First-principles data

We ran DFT (r2SCAN) on a Σ17(410) grain boundary in Cu with S in hole 1 and found that its segregation energy normalised per defect is -0.748 eV, its specific grain-boundary energy is 0.525 J m⁻², its excess volume ΔV/A is 0.868 Å and its specific resistance AR is 0.7038 fΩ m².